{"compound": "Na3Th(PO4)(P2O7)", "space_group": "#2", "method": "r2SCAN meta-GGA", "per-atom electron population of the occupied O(2p) states": 5.0, "occupied O 2p band center relative to the valence band maximum [eV]": -2.44}
{"compound": "RbPd2F5", "space_group": "#74", "method": "r2SCAN meta-GGA", "per-atom electron population of the occupied Rb(4p) states": 6.0, "occupied Rb 4p band center relative to the valence band maximum [eV]": -9.84, "per-atom electron population of the occupied Pd(4d) states": 8.4, "occupied Pd 4d band center relative to the valence band maximum [eV]": -2.49, "per-atom electron population of the occupied F(2p) states": 5.6, "occupied F 2p band center relative to the valence band maximum [eV]": -4.99}
{"compound": "C3H5F6FeN4O3P", "space_group": "#2", "method": "r2SCAN+rVV10", "per-atom electron population of the occupied F(2p) states": 5.6, "occupied F 2p band center relative to the valence band maximum [eV]": -3.97}
{"compound": "CaAl2SiO6", "space_group": "#13", "method": "r2SCAN meta-GGA", "per-atom electron population of the occupied Al(3p) states": 0.7, "occupied Al 3p band center relative to the valence band maximum [eV]": -3.81, "per-atom electron population of the occupied Si(3p) states": 0.9, "occupied Si 3p band center relative to the valence band maximum [eV]": -4.64, "per-atom electron population of the occupied O(2p) states": 5.2, "occupied O 2p band center relative to the valence band maximum [eV]": -2.67}
{"compound": "Tl2Ge3Cl8", "space_group": "#12", "method": "r2SCAN+rVV10", "per-atom electron population of the occupied Cl(3p) states": 5.4, "occupied Cl 3p band center relative to the valence band maximum [eV]": -2.79}
{"compound": "TiTaMnCo", "space_group": "#99", "method": "r2SCAN meta-GGA", "per-atom electron population of the occupied Co(3d) states": 7.8, "barycentre of the filled part of the Co 3d band referenced to the Fermi energy [eV]": -2.61}
{"compound": "Mg3Ir2Si", "space_group": "#227", "method": "r2SCAN meta-GGA", "per-atom electron population of the occupied Ir(5d) states": 8.4, "barycentre of the filled part of the Ir 5d band referenced to the Fermi energy [eV]": -3.04, "per-atom electron population of the occupied Si(3p) states": 3.1, "barycentre of the filled part of the Si 3p band referenced to the Fermi energy [eV]": -4.98}
{"compound": "K3La(AsO4)2", "space_group": "#4", "method": "r2SCAN meta-GGA", "per-atom electron population of the occupied As(4s) states": 0.5, "occupied As 4s band center relative to the valence band maximum [eV]": -7.45, "per-atom electron population of the occupied As(4p) states": 1.2, "occupied As 4p band center relative to the valence band maximum [eV]": -4.04, "per-atom electron population of the occupied O(2p) states": 5.0, "occupied O 2p band center relative to the valence band maximum [eV]": -1.73}